First-principles data

| compound | space group | case | functional | remark | result |
|---|---|---|---|---|---|
| trigonal selenium | P3121 | shear strain of +3.38% between the [0001] and [1-100] directions | r2SCAN+D3(BJ) | doubtful: two programs disagree under rev-vdW-DF2 | mean nearest-neighbour distance 2.382 angstrom; minimum first-shell coordination distance d_min of Se 2.382 angstrom; longest Se–X distance (X = first-shell neighbor) 2.386 angstrom |
| Rh2GaB2 | I4/mmm | - | LDA | - | enthalpy of formation -0.4 eV per atom |
| WMoGe2Si2 | Cm | - | PBEsol | - | atomic volume 14 Å³/atom |
| BeZnSeTe | P3m1 | at 0.5 gigapascals | DD-RSH-CAM | - | calculated Eg 2.6 eV |
| KNaMg2Sn4O10F2 | C2/m | - | SevenNet-l3i5 (machine-learned potential) | - | Hill-averaged shear modulus GH 17.92 GPa; aggregate Young's modulus Y (VRH) 45.88 GPa; Hill-averaged Poisson ratio 0.280; aggregate compressional wave velocity VP 3.862 km s⁻¹; polycrystalline transverse sound velocity 2.133 km s⁻¹; Debye temperature (elastic) 277.9 K |
| K2CaHfS4 | P2/m | - | r2SCAN | - | me* 0.59 mₑ |
| TaNb5 | Cmmm | - | PET-OMat-S (machine-learned potential) | - | lowest zone-center optical phonon frequency (negative if imaginary) 108.0 cm-1 |
| strontium peroxide | Immm | at 10 gigapascals | HSE06+BSE | - | ground-state direct-exciton binding energy 1.828 eV; index of refraction n at a wavelength of 589 nm accounting for electron-hole attraction 1.813 |
| FrNbN2 | Fd-3m | - | LDA+SOC | - | lowest zone-center optical phonon frequency (negative if imaginary) -114.3 cm-1 |
| ordered Mg0.5Zn0.5O | Pmn21 | (001) plane strained biaxially by -0.8% | PBEsol on HSE06 bands + SOC | - | directionally averaged electron mobility at 300 K 246.7 cm2/V·s; electron mobility μn (avg. in strained plane, T = 300 K) 254.4 cm2/V·s; 300 K electron mobility, perpendicular to the plane of strain 231.2 cm2/V·s |
| KNa2TlBr2Cl2 | P2/m | - | HSE06 | - | average distance between Cl and its 6 nearest neighbours 3.112 angstrom; average distance between Br and its 6 nearest neighbours 3.113 angstrom |
| SnGe2Se6 | C2/m | - | r2SCAN+rVV10 | doubtful: it relaxed to a cell whose proportions differ from the given one's by over 8% | enthalpy of formation -0.2 eV per atom |
| MgZrZn | P4/nmm | +1.2% biaxial strain in the (001) plane | HSE06 | without LO-TO splitting | highest-frequency Γ mode without LO–TO splitting 233 cm-1 |
| Li2CdZnAs2 | R3m | - | rVV10 | - | atomic volume 20 Å³/atom |
| ordered Ga0.25Al0.75N | P3m1 | at 5 gigapascals | HSE06+BSE | - | index of refraction n at a wavelength of 589 nm accounting for electron-hole attraction 2.237 |
| Mg3Mn2HgSe6 | P3m1 | - | mTASK | not the ground state | net spin moment 0.8 μB per atom |
| Pb3CdSe3Te | R3m | - | r2SCAN+rVV10 | - | calculated Eg 0.8 eV |
| CdPbF6 | R-3 | +3% biaxial strain in the (0001) plane | HSE06 | doubtful: it relaxed to a cell whose proportions differ from the given one's by over 8%; without LO-TO splitting | highest-frequency Γ mode without LO–TO splitting 576 cm-1 |
| potassium phosphide | P63/mmc | under biaxial strain of +3.6% in the (0001) plane, other dimensions fixed | PET-OMat-S (machine-learned potential) | - | energy difference ΔE with respect to the unstrained lattice 9.468 meV/atom; average in-plane stress (σxx + σyy)/2 (tensile > 0) 1.060 GPa |
| lithium hydride | R3m | (0001) plane strained biaxially by -4.5% | TPSSh | - | calculated smallest valence-to-conduction band gap at the same k-point 4.379 eV; energy difference ΔE with respect to the unstrained lattice 19.51 meV/atom; average in-plane stress (σxx + σyy)/2 (tensile > 0) -7.129 GPa |
| aluminum diboride | P6/mmm | - | r2SCAN | - | calculated Eg 0.0 eV |
| In6Al2O | Fm-3m | - | HSE03 | - | lowest zone-center optical phonon frequency (negative if imaginary) -41.18 cm-1 |
| Ni2CuAgC8N8 | Amm2 | - | r2SCAN+D3(BJ) | doubtful: two programs disagree under rVV10 | formation energy referenced to the Cmcm phases of NiCuC4N4 and NiAgC4N4 11.48 meV/atom |
| PbLa2SnO6 | R3 | - | LDA | - | Debye temperature (elastic) 297.0 K |